Simulation summary

Calculations on berlinite-type GaPO₄ (+2.4% biaxial strain in (0001), no Poisson relaxation) with SevenNet-0 (machine-learned potential) yield a ΔE vs. the undeformed cell of 3.558 meV/atom and a mean biaxial stress (tension positive) of 1.668 GPa.
Calculations on InGaAl₂S₅O (P1) (+1.5% (001) biaxial strain) with DFT (PBEsol) yield a ΔE vs. the undeformed cell of 3.659 meV/atom and a mean biaxial stress (tension positive) of 2.055 GPa.
With DFT (PBE), we obtain for wurtzite LiCl (-2.4% (0001) biaxial strain) a ΔE vs. the undeformed cell of 3.132 meV/atom and a mean biaxial stress (tension positive) of -1.053 GPa.
With PET-OMAD-S (machine-learned potential), we obtain for Pb₂CGe (R3m) (+1.8% shear deformation between [0001] and [11̄00]) a ΔE vs. the undeformed cell of 0.606 meV/atom and a tangential stress of 0.391 GPa.
With DFT (PBE), we obtain for AgAl₅Se₈ (F4̄3m) (-4.5% (001) biaxial strain) a ΔE vs. the undeformed cell of 1.049 meV/atom and a mean biaxial stress (tension positive) of -0.302 GPa.
Calculations on SnGe (Imm2) (-1.2% biaxial strain in the (100) plane) with GFN1-xTB (tight binding) yield a ΔE vs. the undeformed cell of 1.246 meV/atom and a mean biaxial stress (tension positive) of -0.590 GPa.
With MACE-MPA-0 (machine-learned potential), we obtain for Cu₃In₂AlO₆ (C2/m) (+3% (010) biaxial strain) a ΔE vs. the undeformed cell of 19.63 meV/atom and a mean biaxial stress (tension positive) of 7.815 GPa.
Calculations on an isolated sheet of ordered AlSe₀.₅S₀.₅ (biaxial in-plane strain ε = -2%) with MACE-MPA-0 (machine-learned potential) yield a ΔE vs. the undeformed cell of 8.503 meV/atom and an avg. in-plane σ_2D (tension > 0) of -2.480 N/m.
With r2SCAN+D4, we obtain for LiBiO₂ (P4mm) (+1.5% (100) biaxial strain) (remark: doubtful: the cell's symmetry or starting geometry may have kept it from a lower structure) a ΔE vs. the undeformed cell of -0.032 meV/atom and a mean biaxial stress (tension positive) of 0.177 GPa.
With DFT (PBEsol), we obtain for ordered W₀.₇₅Mo₀.₂₅O₃ (P4mm) (-0.75% (001) biaxial strain) (remark: doubtful) a ΔE vs. the undeformed cell of 2.383 meV/atom.
With r2SCAN+rVV10, we obtain for In₂S₃ (R3̄m) (+0.75% (0001) biaxial strain) a ΔE vs. the undeformed cell of 1.148 meV/atom and a mean biaxial stress (tension positive) of 1.130 GPa.
With PET-OMAD-S (machine-learned potential), we obtain for RbAlO₂ (Fd3̄m) (-1.5% (110) biaxial strain) a ΔE vs. the undeformed cell of 4.449 meV/atom and a mean biaxial stress (tension positive) of -2.958 GPa.
Calculations on MnNi₃Al₂ (P4/mmm) (uniaxially strained by -1.5% along [100]) with PET-OMat-S (machine-learned potential) yield a ΔE vs. the undeformed cell of 0.290 meV/atom and a uniaxial stress σ (positive in tension) of -0.590 GPa.
With DFT (PBEsol), we obtain for ordered Ge₀.₅Si₀.₅C (P3m1) (+1% (0001) biaxial strain) a ΔE vs. the undeformed cell of 3.524 meV/atom and a mean biaxial stress (tension positive) of 5.210 GPa.
With DFT (PBE), we obtain for K₄ZnP₂ (R3̄m) (+1% biaxial strain in (0001), no Poisson relaxation) a ΔE vs. the undeformed cell of 0.331 meV/atom and a mean biaxial stress (tension positive) of 0.398 GPa.
With PET-OMat-S (machine-learned potential), we obtain for L12 Pt₃Ag (+0.5% (110) biaxial strain) a ΔE vs. the undeformed cell of 0.706 meV/atom and a mean biaxial stress (tension positive) of 1.422 GPa.